Calculations on Sc3AlSi (Pm-3m) with r²SCAN yield a shear modulus (Hill average) of 44.79 GPa, a Young's modulus (Hill average) of 109.0 GPa, an elastic constant C11 of 178.0 GPa, an elastic constant C12 of 7.37 GPa, an elastic constant C44 of 28.20 GPa and a Poisson's ratio (Hill average) of 0.217.
Calculations on Fe1 Ru1 V2 (#123) with r²SCAN yield a density of states within about 0.2 eV of the Fermi level of 0.936 states/eV per atom, a mean Fermi velocity of 2.674 10⁵ m/s, a spin polarisation near the Fermi level of 26.79 % and a largest spin moment on one atom of 2.004 μB.